bare (010) β-Ga<sub>2</sub>O<sub>3</sub>, Cl atom (bonded to Hf; Cl-Hf 2.31 Å) of intact adsorbed HfCl4, adsorbed at a surface density of 0.73 × 10¹⁴ per cm² by r2SCAN+rVV10 (remark: the surface is metastable, as it has a lower form; at best metastable, as a reacted form is lower; a bond of the surface opens) => height above the topmost non-hydrogen atom of the adsorbate-free surface 2.1 angstrom
ditantalum carbide (P-3m1), Rh impurity, Δμ<sub>i</sub> ≤ 0 and vacancy E<sub>f</sub> ≥ 0 as the only bounds on the rich limits, no limits from other compounds by PBEsol on r2SCAN geometries (remark: not checked against measurements) => equilibrium activation energy for diffusion by the interstitial mechanism, relative to its most stable site (Ta-rich limit) 6.63 eV, equilibrium activation energy for diffusion by the interstitial mechanism, relative to its most stable site (C-rich limit) 7.63 eV
wurtzite AlN with Mg on 8.33% of the cation sites and Hf on 8.33% of the cation sites, (0001) film at -3% biaxial strain, one quasi-random Al40Mg4Hf4N48 cell, uniform polarization reversal through the layered hexagonal structure by r2SCAN meta-GGA (remark: not checked against measurements) => polarization reversal barrier 561.9 meV per formula unit, energy of the switched state relative to the initial state, with the dopant sites unchanged 6.7 meV per formula unit, P<sub>sp</sub> (half the switching charge along c) 140.4 μC/cm²
O vacancy near the interface of SiO<sub>2</sub> on polar 4H-SiC surfaces, 3.5 Å into the amorphous SiO2 from interface 1, the Si face, (0001), of 4H-SiC against SiO2, total charge +1, reaction: Si-H-Si → Si-Si + H on a nearby anion by r2SCAN meta-GGA (remark: one path at one site in one model; not checked against measurements) => E<sub>a</sub> (forward) 2.54 eV
chd* → cyclo[CH<sub>2</sub>CHCHCHCHCH]* + H* on Mo(110) at a CO precoverage of 10.7 nm⁻², 1.12 nm² cell, chd: 1,3-cyclohexadiene by RPBE//rev-vdW-DF2 (remark: it binds differently on the clean surface) => transition-state destabilization relative to the clean surface, both energies referenced to the gas (positive = less stable) 4.27 eV
the aqueous cleavage of the Si-O bond of Si(OSiH3)2(OCH3)-OSiH3 (a cluster model of SiO2) by H3PO4, 3 further explicit waters, etchant at 1 mol/L, associative path by ωB97M-V/SMD//B3LYP-D4 (remark: this method missed its lab check; a lower path may exist) => gas-phase electronic energy term in the Gibbs free energy barrier ΔG‡ at 25 °C -53.0 kJ/mol, implicit-solvent correction to the activation free energy at 25 °C 59.2 kJ/mol, ΔZPE term of the free-energy barrier ΔG‡ at 25 °C 1.1 kJ/mol, thermal correction to ΔH‡ at 25 °C (ZPE not included) -3.2 kJ/mol, entropic contribution (−TΔS‡) to the Gibbs free energy of activation at 25 °C 67.7 kJ/mol
hexagonal La2O3 (P-3m1), Sb on La's site, net spin 1 μB at charge +1 and 0 μB at charge 0 by HISS + one-dimensional multiphonon theory with HSE06 coupling (remark: one charge is never the lowest (negative U); the host also self-traps holes; depends on where the coupling is taken; such values missed their lab check badly, and real capture can be far faster) => hole capture cross-section σ<sub>p</sub> at 300 K via direct multiphonon emission, defect charge q = 0 before capture 1.2e-17 cm²
rhombohedral barium metatitanate, silver atom occupying a titanium lattice site by HSE06 hybrid DFT => zero-phonon line (ZPL) for electron capture at q = -2 2.18 eV, relaxation energy for electron capture in charge state -2 1.00 eV, avg. phonon energy (e⁻ capture at q = -2) 78 meV, lower bound on the electron–phonon coupling strength (Huang–Rhys S) for electron capture at defect charge -2 12.8, classical barrier for nonradiative electron capture in the -2 charge state 0.35 eV, emission peak energy for radiative electron capture in charge state -2 1.18 eV
rutile tin(IV) oxide, nitrogen atom occupying an oxygen lattice site complexed with a gallium atom occupying a tin lattice site, charge -1, spin 1/2, about C2v symmetry, nucleus: Ga with 5 O at 1.98 to 2.04 Å and 1 N at 2.03 Å, part of the defect, 2.03 Å from the atom with the most spin by DD-PBE0 on HSE06 geometries (remark: the sign means little, as η is near 1) => e²qQ/h for ⁶⁹Ga 17.2 MHz
amorphous form of In<sub>2</sub>O<sub>3</sub>, O atom (bonded to 3 In; 1.90 Å from the defect) at interstitial H (charge +1; as a hydroxyl; nearest metals In at 2.4 Å, In at 2.7 Å, In at 2.7 Å, In at 2.8 Å and In at 2.8 Å) by LAK on r2SCAN geometries (remark: such values missed their lab check; a learned potential made the glass) => NQCC C_Q for ¹⁷O 3.65 MHz
W_Ga near the a-HfO<sub>2</sub>/a-InGa<sub>3</sub>Zn<sub>2</sub>O<sub>8</sub> interface, d = 0.9 Å from interface 2 into a-InGa<sub>3</sub>Zn<sub>2</sub>O<sub>8</sub>, local coordination 4 × O by HSE06 hybrid DFT (remark: one site in one model; the glass itself may hold the carrier; includes a wider rearrangement of the stack; not converged with the cell's size) => thermodynamic charge-state transition energy (+3/+2) measured from the valence band top of amorphous InGa<sub>3</sub>Zn<sub>2</sub>O<sub>8</sub> 2.80 eV, energy from the +3/+2 transition level up to the amorphous InGa<sub>3</sub>Zn<sub>2</sub>O<sub>8</sub> CBM 0.06 eV, thermodynamic charge-state transition energy (+3/+2) measured from the valence band top of amorphous HfO<sub>2</sub> 2.71 eV, energy from the +3/+2 transition level up to the amorphous HfO<sub>2</sub> CBM 2.84 eV
gaseous Hdmap, name: 1-dimethylamino-2-propanol by G0W0@ωB97X-D3(BJ)//ωB97X-D3(BJ) => IE of occupied level 13, numbered from the top with degenerate levels merged 17.2 eV, IE of occupied level 14, numbered from the top with degenerate levels merged 19.3 eV
solid Mg(C2H12B2N)2(thf) (C2H12B2N has SMILES [BH3-][N+]([BH3-])(C)C), molecular crystal, Cc (No. 9), 2 formula units in the primitive cell by PBE0-D4//rev-vdW-DF2 (remark: the same calculation in rev-vdW-DF2 missed its lab check on differences between like compounds; melting and decomposition are ignored; this method overstates metal-organics' vapor pressures, on average over tenfold) => log10 VP (Pa, 25 °C) -0.4, log10 VP (Pa, 100 °C) 3.0, log10 VP (Pa, 150 °C) 4.7, log10 VP (Pa, 200 °C) 5.9, sublimation temperature at 1 Torr vapor pressure 350 K
Mg-Sn codoped zincblende GaN with 16.7% and 16.7% of the cations replaced, respectively, zero stress, one Ga<sub>32</sub>Mg<sub>8</sub>Sn<sub>8</sub>N<sub>48</sub> special quasirandom structure (SQS) by r2SCAN+rVV10 (remark: not checked against measurements) => energy difference from the wurtzite phase, E − E<sub>wurtzite</sub> 3.5 meV per formula unit
w-aluminium nitride, gallium atom occupying an aluminum lattice site complexed with a calcium atom occupying an aluminum lattice site, charge +1, spin 1, about C1 symmetry, nucleus: Ga with 4 N at 1.92 to 1.95 Å, part of the defect, 1.95 Å from the atom with the most spin by DD-PBE0 on HSE06 geometries => e²qQ/h for ⁶⁹Ga 21.8 MHz, net spin within the atom's Voronoi cell -0.006 electrons
amorphous HfO2 on monolayer WS2, O atom (bonded to 4 Hf at 2.06 to 2.44 Å; 4.2 Å from the defect's centre; 4.1 Å into the amorphous HfO2 from the other interface) at an O vacancy (charge +2; 6.2 Å into the amorphous HfO2 from the interface) in a stack by PBEsol ΔSCF on HSE06+D3(BJ) geometries (remark: atoms' shifts narrowly missed their lab check; one small model of the interface; includes a wider rearrangement of the stack) => ΔE<sub>B</sub>(O 1s) referenced to the average line position inside the a-HfO<sub>2</sub> layer without the defect 0.62 eV, initial-state (IS) core-level shift ΔE<sub>IS</sub> of O 1s, with the mean binding energy inside the defect-free amorphous HfO<sub>2</sub> taken as zero 0.62 eV, total minus initial-state O 1s BE shift, both measured from the mean line inside the amorphous HfO<sub>2</sub> with the defect absent 0.00 eV
ordered AlSb<sub>0.75</sub>As<sub>0.25</sub> (P-43m), carbon atom occupying an arsenic lattice site, ordered alloy, elemental reference states for all atomic chemical potentials by rev-vdW-DF2 with HSE06 band edges (remark: not checked against measurements) => defect formation energy with E<sub>F</sub> halfway between the VBM and CBM 1.88 eV, defect charge state q (E<sub>F</sub> at midgap) -1 e
ZB gallium monoarsenide, tungsten interstitial, charge +3, spin 3/2, about Td symmetry, nucleus: As with 4 Ga at 2.37 to 2.47 Å, 5.06 Å from the atom with the most spin, mean of 4 alike by DD-PBE0 on HSE06 geometries (remark: the isotropic part lacks core polarization) => A<sub>iso</sub>(⁷⁵As) 8.08 MHz, axial hyperfine interaction parameter b for ⁷⁵As (where A∥ = a + 2b) 2.60 MHz
homogeneous gas-phase protolytic reaction between HfH<sub>2</sub>(CH<sub>3</sub>O)<sub>2</sub> and H<sub>2</sub> producing HfH<sub>3</sub>(CH<sub>3</sub>O) and CH<sub>3</sub>OH by CCSD(T)//ωB97X-D3(BJ) (remark: the same calculation in ωB97M-V missed its lab check on transition metals' reaction enthalpies) => molar reaction enthalpy Δ<sub>r</sub>H at T = 298 K 203.5 kJ/mol
amorphous Ga-Zn oxide (Ga:Zn = 5:1), Ga atom (bonded to 4 O; 3.94 Å from the defect) (the lower in coupling of 2 such) at an O vacancy (charge +2; the missing O was bonded to 3 Ga; nearest metals Ga at 2.1 Å, Ga at 2.6 Å, Ga at 2.7 Å, Ga at 2.9 Å and Ga at 3.8 Å) by HSE06 on r2SCAN geometries (remark: such values missed their lab check; a learned potential made the glass; includes a lasting rearrangement of the glass) => ⁷¹Ga quadrupole coupling constant (C_Q) 15.6 MHz
amorphous SiO<sub>2</sub> slab bearing 1.4 free OH groups per square nanometer, one impact of a neutral 50 eV Ar atom, θ = 75°, impact parameters 1.09 Å to O at 0.7 Å below the top and 0.87 Å to Si at 1.7 Å below the top, T = 0 K, snapshot at maximum force on the projectile by r2SCAN meta-GGA (remark: not checked against measurements; one trajectory, not a mean; a learned potential made the glass) => potential energy U, with U = 0 for the slab at rest and the projectile infinitely far away 19.00 eV
a CuInP2S6-type monolayer of CuYP2Se6, uniform polarization reversal at fixed lattice by DFT (PBEsol) (remark: not checked against measurements) => E<sub>b</sub> for polarization reversal 10.13 meV per 10-atom cell
a-InZnO (In:Zn = 1:5), O atom (neighbours Zn at 2.02 Å (which has 5 O), Zn at 2.05 Å (5 O), In at 2.20 Å (6 O), In at 2.26 Å (5 O)), defect-free, melt-quenched sample 2, broadened by 1 eV, energy scale aligned to the experimental peak of ZnO by LAK with a full core hole on r2SCAN geometries (remark: not checked against measurements; a learned potential made the glass) => cross section at the 1st of 2 maxima in the O K-edge NEXAFS spectrum 0.96 Mb, σ<sub>peak</sub> (O K-edge, 2nd of 2 peaks) 0.77 Mb
CH adsorbate on Si-terminated Mo<sub>3</sub>Si(110) bearing 11.1 C atoms nm⁻², 1.35 nm² surface supercell by RPBE//rev-vdW-DF2 (remark: the same calculation in rev-vdW-DF2 missed its lab check on clean surfaces; the surface itself rearranges; the layer rearranges into a lower form than its reference; an adsorbed state may be short-lived; may include a further rebuilding of the surface) => formation energy w.r.t. CH<sub>4</sub>(g) + H<sub>2</sub>(g) 1.46 eV, adsorption energy relative to that on the clean surface (positive = destabilized) -0.21 eV